Relaxed structures from a DFT study of these cases:
- a Si vacancy with added H near the interface of pseudomorphic Si0.5Ge0.5 on Si(001)
- a Si vacancy near the interface of pseudomorphic Si0.5Ge0.5 on Si(001)

They can include metastable forms and reference structures, such as a clean host or a free molecule. Learned potentials proposed many of the starting structures, and made any amorphous part.

A periodic cell (Ge60HSi179, net moment 1 μB), relaxed in r2SCAN:
240
Lattice="12.174 0 0 0 12.174 0 0 0 33.1968" pbc="T T T"
Ge 7.902 0.604 0.694
Si 11.582 1.827 0.678
Si 3.036 3.03 0.731
Si 6.663 4.275 0.673
Ge 10.336 5.479 0.672
Ge 1.825 6.677 0.719
Si 5.456 7.972 0.692
Ge 9.109 9.17 0.708
Ge 0.621 10.32 0.705
Si 4.26 11.58 0.728
Ge 0.021 0.029 2.116
Si 3.649 1.216 2.114
Ge 7.246 2.462 2.111
Ge 10.993 3.635 2.104
Si 2.411 4.823 2.115
Ge 6.071 6.117 2.058
Ge 9.782 7.324 2.135
Si 1.224 8.504 2.128
Si 4.889 9.77 2.101
Si 8.477 10.97 2.131
Si 1.863 0.617 3.518
Si 5.445 1.794 3.521
Ge 9.126 3.044 3.524
Si 0.626 4.26 3.524
Ge 4.23 5.476 3.505
Ge 7.899 6.73 3.532
Si 11.635 7.882 3.523
Ge 3.056 9.149 3.513
Si 6.682 10.364 3.515
Ge 10.318 11.559 3.513
Si 6.085 0 4.905
Ge 1.228 2.429 4.947
Ge 4.869 3.619 4.949
Si 0.027 6.066 4.894
Si 3.651 7.305 4.906
Si 7.289 8.563 4.902
Ge 10.995 9.703 4.912
Si 2.47 11.005 4.908
Ge 9.729 1.214 4.995
Ge 8.502 4.873 4.97
Si 7.858 0.611 6.333
Ge 1.851 6.655 6.317
Ge 5.48 7.897 6.295
Ge 9.128 9.085 6.329
Ge 0.651 10.415 6.337
Si 4.273 11.592 6.281
Si 11.584 1.813 6.379
Si 3.045 3.051 6.368
Si 6.697 4.212 6.361
Ge 10.401 5.472 6.354
Ge 3.671 1.21 7.747
Si 7.28 2.407 7.728
Si 11.005 3.621 7.734
Ge 1.214 8.519 7.739
Ge 4.864 9.772 7.703
Ge 8.563 10.983 7.729
Si 0.021 0.034 7.788
Si 2.475 4.844 7.753
Ge 6.095 6.045 7.758
Si 9.731 7.273 7.765
Ge 9.151 3 9.094
Si 7.935 6.679 9.131
Si 10.398 11.538 9.147
Si 1.837 0.611 9.164
Si 5.5 1.851 9.151
Ge 0.646 4.229 9.167
Si 4.262 5.429 9.156
Ge 11.543 7.894 9.185
Ge 3.048 9.142 9.18
Ge 6.714 10.356 9.153
Si 4.853 3.625 10.544
Ge 8.532 4.854 10.527
Si 2.423 10.987 10.539
Ge 6.128 0.048 10.58
Ge 9.771 1.165 10.57
Si 1.289 2.404 10.581
Si 0.057 6.07 10.568
Ge 3.682 7.253 10.58
Ge 7.332 8.486 10.569
Si 10.938 9.744 10.561
Ge 10.395 5.474 11.946
Ge 0.613 10.352 11.945
Si 7.959 0.599 12.013
Ge 11.647 1.777 11.995
Si 3.077 3.028 11.972
Ge 6.686 4.196 11.965
Si 1.851 6.626 11.972
Si 5.511 7.869 11.971
Si 9.147 9.168 11.961
Ge 4.238 11.582 11.954
Ge 1.257 8.475 13.346
Ge 4.915 9.711 13.348
Si 3.673 1.228 13.364
Si 7.352 2.394 13.389
Ge 10.988 3.636 13.409
Si 2.463 4.836 13.368
Ge 6.082 6.06 13.41
Ge 9.72 7.324 13.363
Si 8.586 10.962 13.364
Si 0.042 12.123 13.427
Ge 1.902 0.563 14.807
Ge 5.501 1.784 14.79
Si 9.127 3.043 14.773
Si 0.666 4.252 14.76
Si 4.244 5.434 14.801
Si 7.932 6.646 14.783
Ge 11.577 7.929 14.793
Ge 3.101 9.065 14.815
Ge 6.763 10.356 14.779
Si 10.385 11.54 14.766
Ge 9.75 1.204 16.163
Ge 1.248 2.443 16.194
Si 4.88 3.633 16.165
Si 8.538 4.844 16.155
Ge 0.037 6.051 16.185
Si 3.686 7.234 16.21
Ge 7.344 8.467 16.192
Si 10.991 9.767 16.182
Si 6.114 12.136 16.229
Ge 2.564 10.9 16.312
Si 6.712 4.213 17.508
Si 10.342 5.444 17.545
Si 7.917 0.57 17.58
Si 11.576 1.821 17.571
Si 3.105 3.015 17.574
Si 1.87 6.676 17.582
Si 5.5 7.856 17.591
Si 9.19 9.121 17.555
Si 0.62 10.339 17.586
Si 4.464 11.45 17.76
Si 0.012 0.004 18.925
Si 3.704 1.183 18.945
Si 7.311 2.418 18.908
Si 10.954 3.642 18.921
Si 2.459 4.84 18.932
Si 6.102 6.006 18.885
Si 9.764 7.284 18.898
Si 1.253 8.512 18.927
Si 8.568 10.924 18.892
Si 5.136 9.557 19.177
Si 7.892 6.705 20.227
Si 1.84 0.616 20.279
Si 5.474 1.91 20.297
Si 9.118 3.062 20.272
Si 0.607 4.261 20.275
Si 4.262 5.499 20.284
Si 11.576 7.912 20.273
Si 3.089 9.129 20.298
Si 10.336 11.584 20.27
H 6.504 11.238 20.819
Si 7.06 8.62 21.31
Si 9.72 1.238 21.634
Si 1.211 2.44 21.636
Si 8.496 4.895 21.625
Si 12.152 6.086 21.635
Si 10.917 9.748 21.61
Si 2.425 10.959 21.633
Si 6.053 0.155 21.719
Si 4.85 3.704 21.66
Si 3.598 7.295 21.658
Si 8.949 9.201 22.801
Si 5.452 7.955 22.928
Si 7.909 0.683 23.035
Si 11.547 1.848 22.989
Si 3.023 3.065 23.003
Si 6.682 4.303 23.001
Si 10.311 5.507 22.981
Si 1.781 6.693 23.01
Si 0.574 10.358 22.979
Si 4.228 11.598 23.009
Si 9.638 7.381 24.248
Si 12.149 0.015 24.344
Si 10.932 3.681 24.348
Si 6.07 6.141 24.329
Si 1.182 8.541 24.345
Si 4.85 9.756 24.331
Si 8.479 10.969 24.31
Si 3.624 1.245 24.367
Si 7.293 2.495 24.383
Si 2.407 4.882 24.367
Si 1.794 0.634 25.714
Si 5.458 1.855 25.717
Si 9.121 3.081 25.73
Si 0.577 4.285 25.718
Si 4.244 5.513 25.697
Si 7.89 6.735 25.692
Si 11.487 7.956 25.654
Si 3.019 9.15 25.695
Si 6.669 10.368 25.698
Si 10.312 11.571 25.686
Si 12.12 6.13 27.041
Si 6.067 0.019 27.065
Si 9.715 1.228 27.062
Si 1.189 2.459 27.076
Si 4.853 3.685 27.067
Si 8.505 4.91 27.071
Si 3.625 7.329 27.062
Si 7.281 8.548 27.066
Si 10.925 9.761 27.062
Si 2.416 10.976 27.061
Si 7.89 0.625 28.429
Si 11.543 1.837 28.431
Si 3.025 3.071 28.426
Si 6.68 4.283 28.43
Si 10.326 5.506 28.435
Si 1.787 6.727 28.41
Si 5.454 7.928 28.422
Si 9.104 9.152 28.433
Si 0.589 10.366 28.418
Si 4.24 11.584 28.424
Si 12.169 0.015 29.791
Si 3.636 1.239 29.786
Si 7.285 2.449 29.794
Si 10.939 3.668 29.789
Si 2.41 4.9 29.78
Si 6.062 6.104 29.791
Si 9.713 7.326 29.798
Si 1.199 8.549 29.787
Si 4.852 9.754 29.78
Si 8.503 10.979 29.797
Si 0.603 4.267 31.148
Si 11.548 7.933 31.145
Si 3.034 9.146 31.15
Si 6.671 10.362 31.149
Si 10.343 11.584 31.147
Si 1.824 0.618 31.161
Si 5.454 1.843 31.158
Si 9.117 3.052 31.152
Si 4.238 5.497 31.157
Si 7.884 6.711 31.156
Si 6.047 0.005 32.512
Si 9.757 1.234 32.516
Si 1.226 2.446 32.527
Si 4.833 3.663 32.529
Si 8.475 4.868 32.503
Si 12.169 6.102 32.485
Si 3.657 7.332 32.519
Si 7.268 8.537 32.513
Si 10.947 9.759 32.501
Si 2.463 10.97 32.525

A periodic cell (Ge60HSi179, charge +1), relaxed in r2SCAN:
240
Lattice="12.174 0 0 0 12.174 0 0 0 33.1968" pbc="T T T"
Ge 7.916 0.599 0.701
Si 11.596 1.822 0.685
Si 3.051 3.026 0.741
Si 6.683 4.268 0.682
Ge 10.353 5.474 0.677
Ge 1.842 6.675 0.726
Si 5.474 7.966 0.699
Ge 9.125 9.165 0.711
Ge 0.636 10.316 0.709
Si 4.276 11.576 0.735
Ge 0.026 0.022 2.119
Si 3.654 1.209 2.121
Ge 7.252 2.453 2.117
Ge 10.998 3.63 2.109
Si 2.417 4.819 2.121
Ge 6.078 6.109 2.063
Ge 9.787 7.318 2.137
Si 1.231 8.5 2.132
Si 4.895 9.764 2.105
Si 8.482 10.962 2.133
Si 1.862 0.614 3.522
Si 5.444 1.793 3.525
Ge 9.126 3.043 3.528
Si 0.626 4.259 3.527
Ge 4.23 5.477 3.507
Ge 7.9 6.73 3.534
Si 11.636 7.88 3.524
Ge 3.058 9.15 3.516
Si 6.683 10.364 3.517
Ge 10.318 11.557 3.514
Ge 1.218 2.427 4.947
Ge 4.856 3.619 4.948
Si 0.019 6.064 4.894
Si 3.643 7.304 4.908
Si 7.28 8.561 4.902
Ge 10.986 9.699 4.91
Si 2.461 11.002 4.912
Si 6.075 12.171 4.906
Ge 9.719 1.21 4.994
Ge 8.49 4.871 4.969
Si 7.842 0.616 6.33
Ge 1.838 6.658 6.317
Ge 5.467 7.903 6.295
Ge 9.114 9.088 6.325
Ge 0.636 10.414 6.337
Si 4.259 11.596 6.283
Si 11.568 1.814 6.376
Si 3.029 3.054 6.368
Si 6.677 4.22 6.357
Ge 10.386 5.476 6.35
Ge 3.646 1.213 7.747
Si 7.25 2.413 7.718
Si 10.979 3.623 7.727
Ge 1.19 8.518 7.741
Ge 4.84 9.774 7.703
Ge 8.537 10.984 7.722
Si 12.169 0.033 7.782
Si 2.451 4.846 7.752
Ge 6.069 6.049 7.758
Si 9.707 7.275 7.758
Si 5.471 1.862 9.147
Ge 9.114 3.014 9.077
Si 7.908 6.69 9.125
Ge 6.687 10.365 9.148
Si 10.366 11.545 9.137
Si 1.805 0.613 9.159
Ge 0.615 4.233 9.159
Si 4.231 5.441 9.156
Ge 11.511 7.895 9.182
Ge 3.02 9.149 9.181
Ge 9.716 1.178 10.543
Si 4.82 3.636 10.538
Ge 8.499 4.864 10.519
Si 10.896 9.748 10.548
Si 2.386 10.994 10.538
Ge 6.092 0.057 10.573
Si 1.246 2.405 10.569
Si 0.013 6.065 10.566
Ge 3.638 7.26 10.585
Ge 7.296 8.493 10.562
Ge 0.561 10.362 11.932
Ge 4.199 11.601 11.949
Si 7.917 0.614 12.004
Ge 11.576 1.8 11.963
Si 3.034 3.034 11.952
Ge 6.654 4.217 11.956
Ge 10.351 5.477 11.954
Si 1.794 6.632 11.969
Si 5.473 7.878 11.964
Si 9.107 9.177 11.953
Si 2.406 4.83 13.348
Ge 1.179 8.485 13.339
Ge 4.864 9.721 13.332
Si 3.633 1.25 13.356
Si 7.314 2.414 13.377
Ge 10.933 3.63 13.421
Ge 6.041 6.074 13.409
Ge 9.672 7.335 13.361
Si 8.536 10.973 13.351
Si 12.126 12.149 13.379
Ge 1.793 0.616 14.725
Ge 5.471 1.823 14.781
Si 9.069 3.041 14.797
Si 0.616 4.261 14.757
Si 4.188 5.425 14.766
Si 7.892 6.662 14.787
Ge 11.5 7.95 14.819
Ge 3.031 9.069 14.772
Ge 6.711 10.371 14.761
Si 10.323 11.549 14.763
Si 3.61 7.218 16.149
Ge 9.698 1.186 16.192
Ge 1.206 2.456 16.191
Si 4.85 3.665 16.175
Si 8.499 4.861 16.165
Ge 12.162 6.061 16.183
Ge 7.289 8.494 16.191
Si 10.889 9.796 16.217
Ge 2.394 10.945 16.166
Si 6.066 12.16 16.198
Si 6.68 4.273 17.535
Si 5.404 7.845 17.501
Si 4.234 11.565 17.531
Si 7.842 0.557 17.63
Si 11.537 1.827 17.582
Si 3.07 3.043 17.573
Si 10.308 5.454 17.552
Si 1.825 6.682 17.567
Si 9.079 9.154 17.633
Si 0.55 10.348 17.567
Si 4.74 9.669 18.806
Si 12.17 0.008 18.925
Si 3.665 1.201 18.922
Si 7.298 2.451 18.909
Si 10.942 3.658 18.93
Si 2.442 4.862 18.927
Si 6.075 6.092 18.915
Si 9.738 7.299 18.912
Si 1.177 8.509 18.904
Si 8.501 10.959 19.064
H 5.914 9.998 19.644
Si 1.835 0.606 20.283
Si 5.52 1.755 20.273
Si 9.116 3.078 20.283
Si 0.612 4.261 20.279
Si 4.276 5.448 20.281
Si 7.887 6.79 20.259
Si 11.552 7.908 20.282
Si 2.996 9.105 20.26
Si 10.356 11.592 20.325
Si 1.238 2.439 21.638
Si 4.903 3.614 21.643
Si 8.521 4.934 21.634
Si 0.022 6.094 21.639
Si 3.676 7.3 21.622
Si 7.371 8.666 21.627
Si 2.468 10.951 21.626
Si 6.225 12.111 21.633
Si 9.766 1.267 21.662
Si 11.001 9.753 21.652
Si 5.513 7.982 22.938
Si 4.336 11.532 22.944
Si 7.967 0.616 23.019
Si 11.598 1.848 23.012
Si 3.07 3.038 22.993
Si 6.717 4.277 22.989
Si 10.364 5.498 22.994
Si 1.855 6.701 22.997
Si 9.175 9.168 23.015
Si 0.652 10.358 23.007
Si 3.704 1.208 24.327
Si 6.119 6.127 24.324
Si 0.027 0.009 24.362
Si 7.328 2.458 24.364
Si 10.979 3.673 24.363
Si 2.462 4.873 24.353
Si 9.764 7.313 24.366
Si 1.246 8.526 24.361
Si 4.893 9.745 24.363
Si 8.565 10.974 24.393
Si 1.869 0.61 25.7
Si 5.505 1.829 25.71
Si 9.161 3.052 25.723
Si 0.635 4.277 25.718
Si 4.29 5.503 25.696
Si 7.932 6.71 25.713
Si 11.591 7.927 25.724
Si 3.066 9.137 25.722
Si 6.72 10.355 25.722
Si 10.387 11.579 25.742
Si 6.109 0.007 27.08
Si 9.767 1.23 27.093
Si 1.251 2.444 27.066
Si 4.898 3.668 27.062
Si 8.539 4.878 27.078
Si 0.022 6.097 27.085
Si 3.672 7.31 27.076
Si 7.323 8.528 27.084
Si 10.983 9.746 27.095
Si 2.459 10.966 27.077
Si 7.931 0.616 28.442
Si 11.602 1.836 28.439
Si 3.07 3.061 28.429
Si 6.715 4.263 28.439
Si 10.367 5.485 28.441
Si 1.847 6.709 28.444
Si 5.495 7.913 28.437
Si 9.147 9.137 28.446
Si 0.637 10.36 28.444
Si 4.281 11.574 28.438
Si 0.03 0.011 29.804
Si 3.669 1.23 29.795
Si 7.315 2.434 29.808
Si 10.981 3.658 29.802
Si 2.457 4.88 29.801
Si 6.096 6.086 29.8
Si 9.747 7.306 29.804
Si 1.239 8.537 29.804
Si 4.884 9.74 29.791
Si 8.535 10.966 29.807
Si 1.855 0.615 31.172
Si 5.481 1.834 31.17
Si 9.148 3.041 31.158
Si 0.636 4.261 31.161
Si 4.275 5.483 31.175
Si 7.914 6.697 31.163
Si 11.578 7.923 31.151
Si 3.067 9.138 31.165
Si 6.699 10.353 31.157
Si 10.371 11.578 31.154
Si 9.776 1.224 32.524
Si 1.246 2.439 32.538
Si 4.857 3.65 32.544
Si 8.498 4.856 32.51
Si 0.018 6.095 32.494
Si 3.68 7.321 32.529
Si 7.289 8.525 32.518
Si 10.966 9.749 32.504
Si 2.484 10.964 32.533
Si 6.066 12.168 32.52

A periodic cell (Ge60HSi179, charge -1, net moment 2 μB), relaxed in r2SCAN:
240
Lattice="12.174 0 0 0 12.174 0 0 0 33.1968" pbc="T T T"
Ge 7.907 0.602 0.696
Si 11.588 1.824 0.681
Si 3.042 3.029 0.735
Si 6.67 4.272 0.678
Ge 10.342 5.478 0.674
Ge 1.831 6.677 0.721
Si 5.463 7.971 0.694
Ge 9.115 9.169 0.708
Ge 0.627 10.318 0.706
Si 4.266 11.578 0.73
Ge 0.023 0.027 2.117
Si 3.651 1.213 2.117
Ge 7.249 2.458 2.114
Ge 10.994 3.634 2.105
Si 2.412 4.822 2.117
Ge 6.072 6.115 2.06
Ge 9.783 7.323 2.136
Si 1.226 8.503 2.13
Si 4.891 9.768 2.102
Si 8.479 10.967 2.132
Si 1.862 0.617 3.52
Si 5.444 1.795 3.522
Ge 9.126 3.045 3.527
Si 0.625 4.261 3.526
Ge 4.228 5.479 3.506
Ge 7.898 6.732 3.533
Si 11.634 7.883 3.524
Ge 3.056 9.152 3.515
Si 6.681 10.366 3.516
Ge 10.317 11.56 3.514
Si 6.079 0 4.906
Ge 1.223 2.43 4.948
Ge 4.862 3.621 4.948
Si 0.023 6.068 4.895
Si 3.646 7.307 4.908
Si 7.284 8.565 4.903
Ge 10.991 9.703 4.912
Si 2.465 11.006 4.91
Ge 9.723 1.214 4.996
Ge 8.496 4.875 4.97
Si 7.85 0.616 6.333
Ge 1.844 6.66 6.318
Ge 5.473 7.904 6.296
Ge 9.121 9.09 6.329
Ge 0.644 10.417 6.339
Si 4.265 11.596 6.283
Si 11.576 1.816 6.379
Si 3.037 3.055 6.369
Si 6.687 4.219 6.359
Ge 10.394 5.477 6.353
Ge 3.657 1.214 7.749
Si 7.265 2.413 7.723
Si 10.992 3.625 7.732
Ge 1.203 8.522 7.743
Ge 4.852 9.777 7.706
Ge 8.55 10.987 7.729
Si 0.007 0.037 7.787
Si 2.464 4.848 7.752
Ge 6.084 6.05 7.758
Si 9.72 7.278 7.763
Si 5.486 1.859 9.149
Ge 9.132 3.011 9.086
Si 7.923 6.689 9.13
Si 10.383 11.545 9.146
Si 1.821 0.615 9.164
Ge 0.631 4.234 9.163
Si 4.248 5.438 9.155
Ge 11.528 7.899 9.187
Ge 3.035 9.149 9.184
Ge 6.701 10.364 9.155
Si 4.838 3.633 10.539
Ge 8.518 4.864 10.523
Si 2.405 10.994 10.543
Ge 6.109 0.057 10.581
Ge 9.742 1.177 10.559
Si 1.267 2.409 10.577
Si 0.038 6.071 10.569
Ge 3.665 7.258 10.583
Ge 7.316 8.493 10.57
Si 10.919 9.75 10.559
Ge 0.589 10.359 11.945
Si 7.939 0.609 12.013
Ge 11.61 1.795 11.98
Si 3.057 3.036 11.961
Ge 6.671 4.21 11.959
Ge 10.376 5.479 11.951
Si 1.828 6.632 11.971
Si 5.493 7.878 11.973
Si 9.129 9.176 11.963
Ge 4.219 11.593 11.957
Ge 1.228 8.479 13.346
Ge 4.893 9.72 13.349
Si 3.652 1.247 13.36
Si 7.335 2.41 13.383
Ge 10.959 3.64 13.419
Si 2.439 4.836 13.362
Ge 6.062 6.067 13.41
Ge 9.7 7.331 13.364
Si 8.562 10.971 13.364
Si 12.166 12.143 13.403
Ge 1.843 0.598 14.761
Ge 5.487 1.81 14.783
Si 9.101 3.038 14.79
Si 0.643 4.262 14.762
Si 4.218 5.439 14.792
Si 7.914 6.652 14.784
Ge 11.549 7.941 14.804
Ge 3.07 9.074 14.806
Ge 6.74 10.366 14.781
Si 10.357 11.548 14.77
Ge 9.702 1.188 16.191
Ge 1.219 2.452 16.195
Si 4.868 3.655 16.172
Si 8.52 4.851 16.161
Ge 0.021 6.061 16.19
Si 3.671 7.24 16.196
Ge 7.328 8.473 16.192
Si 10.946 9.773 16.195
Ge 2.476 10.942 16.239
Si 6.09 12.163 16.213
Si 6.698 4.244 17.532
Si 7.883 0.515 17.626
Si 11.549 1.813 17.577
Si 3.082 3.038 17.571
Si 10.33 5.446 17.551
Si 1.859 6.696 17.581
Si 5.466 7.893 17.572
Si 9.152 9.141 17.581
Si 0.588 10.346 17.576
Si 4.344 11.51 17.636
Si 3.668 1.199 18.926
Si 7.298 2.413 18.905
Si 10.943 3.639 18.925
Si 2.453 4.862 18.931
Si 6.106 6.066 18.907
Si 9.756 7.288 18.9
Si 1.248 8.532 18.93
Si 12.138 12.162 18.938
Si 5.051 9.706 18.997
Si 8.378 10.826 19.009
Si 1.816 0.61 20.272
Si 5.462 1.884 20.29
Si 9.113 3.038 20.279
Si 0.607 4.262 20.272
Si 4.27 5.509 20.283
Si 7.917 6.719 20.268
Si 11.577 7.911 20.27
Si 3.116 9.163 20.251
Si 10.267 11.532 20.256
H 6.419 11.154 20.865
Si 7.268 8.646 21.439
Si 9.722 1.204 21.627
Si 1.213 2.438 21.633
Si 4.861 3.697 21.648
Si 8.518 4.883 21.621
Si 0.005 6.091 21.634
Si 3.659 7.339 21.633
Si 10.943 9.74 21.626
Si 2.444 10.963 21.626
Si 6.044 0.129 21.723
Si 5.531 7.97 22.916
Si 9.066 9.137 22.916
Si 7.915 0.65 23.03
Si 11.552 1.83 22.983
Si 3.034 3.062 22.997
Si 6.698 4.293 22.998
Si 10.341 5.493 22.986
Si 1.833 6.711 22.986
Si 0.605 10.353 22.975
Si 4.23 11.601 23.025
Si 12.168 0.005 24.344
Si 10.951 3.664 24.346
Si 6.087 6.141 24.325
Si 9.718 7.338 24.32
Si 1.212 8.535 24.345
Si 4.877 9.748 24.329
Si 8.513 10.953 24.331
Si 3.63 1.247 24.375
Si 7.307 2.474 24.374
Si 2.431 4.889 24.354
Si 1.806 0.629 25.721
Si 5.474 1.847 25.718
Si 9.135 3.067 25.727
Si 0.602 4.279 25.71
Si 4.269 5.502 25.697
Si 7.912 6.715 25.701
Si 11.549 7.93 25.695
Si 3.048 9.141 25.694
Si 6.691 10.36 25.703
Si 10.337 11.568 25.699
Si 6.084 0.011 27.067
Si 9.736 1.223 27.07
Si 1.206 2.456 27.079
Si 4.869 3.675 27.071
Si 8.52 4.893 27.077
Si 12.163 6.108 27.067
Si 3.647 7.318 27.063
Si 7.301 8.535 27.067
Si 10.951 9.75 27.07
Si 2.435 10.967 27.06
Si 7.907 0.618 28.431
Si 11.56 1.837 28.437
Si 3.042 3.062 28.431
Si 6.695 4.272 28.437
Si 10.345 5.495 28.439
Si 1.821 6.712 28.428
Si 5.473 7.919 28.424
Si 9.123 9.144 28.434
Si 0.611 10.361 28.423
Si 4.257 11.577 28.426
Si 0.011 0.011 29.793
Si 3.648 1.23 29.789
Si 7.297 2.44 29.799
Si 10.953 3.663 29.799
Si 2.434 4.887 29.793
Si 6.077 6.095 29.794
Si 9.728 7.317 29.798
Si 1.216 8.541 29.791
Si 4.866 9.745 29.781
Si 8.517 10.971 29.797
Si 11.56 7.928 31.146
Si 6.683 10.357 31.149
Si 10.355 11.581 31.147
Si 1.836 0.615 31.166
Si 5.464 1.836 31.162
Si 9.127 3.047 31.157
Si 0.616 4.263 31.154
Si 4.257 5.489 31.168
Si 7.897 6.706 31.158
Si 3.048 9.142 31.153
Si 9.765 1.228 32.519
Si 1.234 2.442 32.531
Si 4.844 3.656 32.537
Si 8.483 4.864 32.507
Si 0.004 6.099 32.488
Si 3.666 7.327 32.522
Si 7.277 8.532 32.514
Si 10.955 9.755 32.5
Si 2.471 10.966 32.527
Si 6.055 12.172 32.514
